First-principles data

| Formula | Case | Method | Remark | Result |
|---|---|---|---|---|
| amorphous In-Zn oxide (In:Zn = 1:3) | O atom (neighbours Zn at 1.86 Å (which has 4 O), Zn at 1.90 Å (4 O), Zn at 1.92 Å (4 O); 3.65 Å from the defect) at interstitial H (charge -1; as H on metal; nearest metals Zn at 1.7 Å, Zn at 1.7 Å, Zn at 2.5 Å, Zn at 2.7 Å and Zn at 2.8 Å) | r²SCAN | such values missed their lab check; a learned potential made the glass; usually not the lowest form at this charge | quadrupole coupling C_Q of ¹⁷O 4.85 MHz; field-gradient asymmetry η 0.23 |
| amorphous In-Zn oxide (In:Zn = 1:5) | O atom (bonded to 2 In and 2 Zn; 3.76 Å from the defect) at interstitial H (charge +1; as a hydroxyl; nearest metals Zn at 2.3 Å, Zn at 2.4 Å, Zn at 2.4 Å, Zn at 2.5 Å and Zn at 2.9 Å) | LAK on r2SCAN geometries | such values missed their lab check; a learned potential made the glass; includes a lasting rearrangement of the glass | quadrupole coupling C_Q of ¹⁷O -2.26 MHz |
| low-density amorphous structure of InGaZnO4 at 5.53 grams per cubic centimetre | O atom (bonded to 2 In, 1 Ga and 1 Zn at 1.88 to 2.41 Å), quenched, defect-free, sample ID 3 | HSE06 on r2SCAN geometries | such values missed their lab check; a learned potential made the glass | quadrupole coupling C_Q of ¹⁷O 3.05 MHz |
| amorphous-phase In2O3 | O atom (bonded to 3 In at 2.07 to 2.17 Å), quenched, defect-free, sample ID 4 | HSE06 on r2SCAN geometries | such values missed their lab check; a learned potential made the glass | quadrupole coupling C_Q of ¹⁷O 4.51 MHz |
| amorphous In-Ga-Zn oxide (In:Ga:Zn = 2:1:1) | O atom (bonded to 2 In and 1 Ga; 2.61 Å from the defect) at an O vacancy holding two H (charge 0; as two H on metals; the missing O was bonded to 2 Ga and 1 Zn; nearest metals Ga at 1.9 Å, Zn at 1.9 Å, Ga at 2.2 Å, Ga at 2.8 Å and In at 3.6 Å) | HSE06 on r2SCAN geometries | such values missed their lab check; a learned potential made the glass; includes a lasting rearrangement of the glass | quadrupole coupling C_Q of ¹⁷O 5.64 MHz |
| amorphous-phase Ga2O3 | O atom (bonded to 3 Ga; 2.66 Å from the defect) at an O vacancy holding one H (charge +1; as H on metal; the missing O was bonded to 3 Ga; nearest metals Ga at 1.8 Å, Ga at 2.0 Å, Ga at 2.9 Å, Ga at 3.0 Å and Ga at 3.4 Å) | r²SCAN | such values missed their lab check; a learned potential made the glass | quadrupole coupling C_Q of ¹⁷O 6.75 MHz; field-gradient asymmetry η 0.43 |
| amorphous In-Ga-Zn oxide (In:Ga:Zn = 5:1:6) | O atom (bonded to 3 In and 1 Zn; 2.63 Å from the defect) at an O vacancy holding one H (charge -1; as H on metal; the missing O was bonded to 1 In, 1 Ga and 2 Zn; nearest metals Zn at 1.9 Å, Ga at 1.9 Å, In at 2.2 Å, Zn at 2.3 Å and Zn at 3.4 Å) | HSE06 on r2SCAN geometries | such values missed their lab check; a learned potential made the glass; it may ionize in a larger cell; metals trap two of the electrons, and in HSE06 such forms are almost never as stable as charge +1 | quadrupole coupling C_Q of ¹⁷O 2.59 MHz |
| gallium zinc oxide (amorphous, 1 Ga per 5 Zn) | O atom (bonded to 1 Ga and 3 Zn at 1.93 to 2.13 Å), quenched, defect-free, sample ID 2 | r2SCAN with semicore states | such values missed their lab check; a learned potential made the glass | quadrupole coupling C_Q of ¹⁷O -3.22 MHz |
| gallium zinc oxide (amorphous, 1 Ga per 1 Zn) | O atom (bonded to 1 Ga and 2 Zn; 3.59 Å from the defect) at interstitial H (charge +1; as a hydroxyl; nearest metals Ga at 2.3 Å, Zn at 2.3 Å, Ga at 2.4 Å, Ga at 2.6 Å and Zn at 2.8 Å) | HSE06 on r2SCAN geometries | such values missed their lab check; a learned potential made the glass | quadrupole coupling C_Q of ¹⁷O 4.68 MHz |
| In-Ga-Zn oxide (amorphous, 2:1:2 metal atomic ratio) | O atom (bonded to 3 In and 1 Zn at 2.04 to 2.33 Å), quenched, defect-free, sample ID 4 | r²SCAN | such values missed their lab check; a learned potential made the glass | quadrupole coupling C_Q of ¹⁷O 3.50 MHz; field-gradient asymmetry η 0.50 |
| In-Ga-Zn oxide (amorphous, 1:1:4 metal atomic ratio) | O atom (bonded to 4 Zn; 3.80 Å from the defect) at an O vacancy holding two H (charge 0; as two H on metals; the missing O was bonded to 1 Ga and 2 Zn; nearest metals Zn at 1.8 Å, Zn at 1.9 Å, Ga at 2.4 Å, Zn at 3.3 Å and Ga at 3.3 Å) | HSE06 on r2SCAN geometries | such values missed their lab check; a learned potential made the glass; the sign means little, as η is near 1 | quadrupole coupling C_Q of ¹⁷O 2.67 MHz |
| In-Ga-Zn oxide (amorphous, 10:1:1 metal atomic ratio) | O atom (bonded to 3 In; 3.99 Å from the defect) at interstitial H (charge -1; as a hydroxyl; nearest metals In at 2.5 Å, In at 2.6 Å, In at 2.8 Å, In at 2.8 Å and Zn at 3.4 Å) | r²SCAN | such values missed their lab check; a learned potential made the glass; it may ionize in a larger cell; metals trap two of the electrons, and in HSE06 such forms are almost never as stable as charge +1 | quadrupole coupling C_Q of ¹⁷O 3.60 MHz; field-gradient asymmetry η 0.25 |
| amorphous In-Ga oxide (In:Ga = 1:1) | O atom (bonded to 3 In and 1 Ga; 3.12 Å from the defect) at interstitial H (charge -1; as a hydroxyl; nearest metals In at 2.4 Å, In at 2.5 Å, Ga at 2.8 Å, In at 2.9 Å and In at 3.0 Å) | r²SCAN | such values missed their lab check; a learned potential made the glass; it may ionize in a larger cell; metals trap two of the electrons, and in HSE06 such forms are almost never as stable as charge +1; includes a lasting rearrangement of the glass | quadrupole coupling C_Q of ¹⁷O 2.29 MHz; field-gradient asymmetry η 0.50 |
| amorphous In-Ga-Zn oxide (In:Ga:Zn = 2:1:3) | O atom (bonded to 1 In, 1 Ga and 1 Zn; to 1 In, 1 Ga and 2 Zn without the defect; 1.76 Å from the defect) at an O vacancy (charge +2; the missing O was bonded to 2 In, 1 Ga and 1 Zn; nearest metals In at 2.2 Å, Ga at 2.3 Å, In at 2.3 Å, Zn at 2.9 Å and Zn at 3.4 Å) | HSE06 on r2SCAN geometries | such values missed their lab check; a learned potential made the glass; includes a lasting rearrangement of the glass | quadrupole coupling C_Q of ¹⁷O 4.17 MHz |
| In-Ga-Zn oxide (amorphous, 1:1:2 metal atomic ratio) | O atom (bonded to 2 In, 1 Ga and 1 Zn at 1.99 to 2.25 Å), quenched, defect-free, sample ID 3 | HSE06 on r2SCAN geometries | such values missed their lab check; a learned potential made the glass; the sign means little, as η is near 1 | quadrupole coupling C_Q of ¹⁷O 2.72 MHz |
| gallium zinc oxide (amorphous, 1 Ga per 2 Zn) | O atom (bonded to 1 Ga and 3 Zn; 2.87 Å from the defect) at interstitial H (charge -1; as H on metal; nearest metals Zn at 1.6 Å, Zn at 1.8 Å, Ga at 2.8 Å, Ga at 2.9 Å and Ga at 3.1 Å) | r²SCAN | such values missed their lab check; a learned potential made the glass; usually not the lowest form at this charge | quadrupole coupling C_Q of ¹⁷O -2.89 MHz; field-gradient asymmetry η 0.19 |
| In-Ga-Zn oxide (amorphous, 3:1:1 metal atomic ratio) | O atom (bonded to 2 In and 1 Ga; 2.91 Å from the defect) at an O vacancy holding two H (charge 0; as two H on metals; the missing O was bonded to 2 In and 2 Zn; nearest metals Zn at 1.9 Å, In at 2.2 Å, Zn at 2.5 Å, In at 2.5 Å and Zn at 3.0 Å) | HSE06 on r2SCAN geometries | such values missed their lab check; a learned potential made the glass | quadrupole coupling C_Q of ¹⁷O 2.61 MHz |
| indium gallium oxide (amorphous, 3 In per 1 Ga) | O atom (bonded to 3 In and 1 Ga; 3.37 Å from the defect) at interstitial H (charge -1; as H on metal; nearest metals In at 1.8 Å, In at 2.0 Å, Ga at 2.8 Å, In at 3.0 Å and Ga at 3.7 Å) | HSE06 on r2SCAN geometries | such values missed their lab check; a learned potential made the glass; usually not the lowest form at this charge | quadrupole coupling C_Q of ¹⁷O 2.67 MHz |
| amorphous In-Ga-Zn oxide (In:Ga:Zn = 4:2:3) | O atom (bonded to 1 In, 1 Ga and 1 Zn; 3.68 Å from the defect) at an O vacancy (charge +2; the missing O was bonded to 2 In and 2 Zn; nearest metals Zn at 2.3 Å, In at 2.5 Å, Zn at 2.6 Å, In at 3.1 Å and In at 3.3 Å) | LAK on r2SCAN geometries | such values missed their lab check; a learned potential made the glass | quadrupole coupling C_Q of ¹⁷O 4.53 MHz |
| In-Ga-Zn oxide (amorphous, 2:2:1 metal atomic ratio) | O atom (bonded to 2 In and 1 Ga at 1.83 to 2.11 Å), quenched, defect-free, sample ID 8 | r²SCAN | such values missed their lab check; a learned potential made the glass | quadrupole coupling C_Q of ¹⁷O 6.11 MHz; field-gradient asymmetry η 0.34 |
| In-Ga-Zn oxide (amorphous, 3:1:2 metal atomic ratio) | O atom (bonded to 1 In, 1 Ga and 1 Zn; to 1 In and 3 Zn without the defect; 3.36 Å from the defect) at interstitial H (charge +1; as a hydroxyl; nearest metals Zn at 2.4 Å, In at 2.5 Å, Ga at 2.6 Å, Ga at 2.9 Å and In at 2.9 Å) | HSE06 on r2SCAN geometries | such values missed their lab check; a learned potential made the glass; includes a lasting rearrangement of the glass | quadrupole coupling C_Q of ¹⁷O -4.31 MHz |
| amorphous In-Zn oxide (In:Zn = 1:1) | O atom (bonded to 2 In and 2 Zn at 1.94 to 2.25 Å), defect-free, quenched sample 2 | r2SCAN with semicore states | such values missed their lab check; a learned potential made the glass | quadrupole coupling C_Q of ¹⁷O 1.21 MHz |
| In-Ga-Zn oxide (amorphous, 1:3:2 metal atomic ratio) | O atom (bonded to 1 In, 2 Ga and 1 Zn; 3.75 Å from the defect) at an O vacancy holding one H (charge -1; as H on metal; the missing O was bonded to 2 In, 1 Ga and 1 Zn; nearest metals In at 2.0 Å, In at 2.2 Å, Ga at 2.2 Å, Zn at 2.3 Å and Ga at 3.5 Å) | r²SCAN | such values missed their lab check; a learned potential made the glass; metals trap two of the electrons, and in HSE06 such forms are almost never as stable as charge +1 | quadrupole coupling C_Q of ¹⁷O -2.43 MHz; field-gradient asymmetry η 0.70 |
| amorphous In-Ga-Zn oxide (In:Ga:Zn = 1:3:6) | O atom (bonded to 2 In and 2 Zn; to 2 In and 1 Zn without the defect; 3.67 Å from the defect) at an O vacancy holding one H (charge -1; as H on metal; the missing O was bonded to 1 In, 1 Ga and 1 Zn; nearest metals Ga at 2.1 Å, Zn at 2.3 Å, Zn at 3.1 Å, In at 3.4 Å and Zn at 3.5 Å) | LAK on r2SCAN geometries | such values missed their lab check; a learned potential made the glass; it may ionize in a larger cell; metals trap two of the electrons, and in HSE06 such forms are almost never as stable as charge +1; the sign means little, as η is near 1 | quadrupole coupling C_Q of ¹⁷O -2.06 MHz |